Simulation summary

Within r²SCAN ΔSCF on r²SCAN+rVV10 geometries, a C atom (in C4H10Ga; bonded to 2 H, C and Ga; one of 2 alike) of reacted GaEt3 (split into C4H10Ga (on O) and C2H5 (on Si)) on dried amorphous SiO2, with strained, exposed Si and 1.4 free OH per nm² (coverage 0.69 per nm²) (remark: its lab check passed, but had no case like this; one small patch, and a learned potential made the glass; the surface is metastable, as it has a lower form; other products may be lower) is found to have a binding energy E_b of the carbon 1s level with respect to the vacuum level of the surface without adsorbates (calibrated to one measured line) of 289.55 eV.